First-principles data

quartz (O₂Si) in P3₂21, Zr–H complex (Zr_Si–Hᵢ), net spin 0 μB at charge +1 and 1 μB at charge 0 | r2SCAN meta-GGA (remark: one charge is never the lowest (negative U); from an extrapolated curve; such barriers missed their lab check, and real ones can be far lower) | classical electron capture barrier at charge +1 from the configuration coordinate diagram 0.09 eV
monoclinic GaInO₄Zn in P2/m, Hf–O complex (Hf_In–Oᵢ), with its cations ordered, on the In site with 6 O neighbours at a mean 2.19 Å, net spin 1 μB at charge +2 and 0 μB at charge +1 | DD-r2SCAN (remark: such barriers missed their lab check, and real ones can be far lower) | classical electron capture barrier at charge +2 from the configuration coordinate diagram 0.31 eV | Marcus barrier for electron capture in charge state +2 0.41 eV | hole capture barrier Eb (classical, CCD, initial charge state q = +1) 0.02 eV | Marcus-theory energy barrier to hole capture, initial charge +1 0.03 eV
GaN, Ca–P complex (Ca_Ga–P_N), net spin 1 μB at charge +2 and 0 μB at charge +1, in a metastable form at charge +1 | DD-r2SCAN (remark: it has rearranged away from the named sites; one charge is never the lowest (negative U); such barriers missed their lab check, and real ones can be far lower) | classical electron capture barrier at charge +2 from the configuration coordinate diagram 1.32 eV | Marcus barrier for electron capture in charge state +2 1.26 eV | Marcus-theory energy barrier to hole capture, initial charge +1 0.02 eV
diamond cubic Si in Fd-3m, In on Si's site next to Se on Si's site, net spin 0 μB at charge +1 and 1 μB at charge 0 | HSE06 hybrid DFT (remark: from an extrapolated curve; such barriers missed their lab check, and real ones can be far lower) | classical electron capture barrier at charge +1 from the configuration coordinate diagram 0.15 eV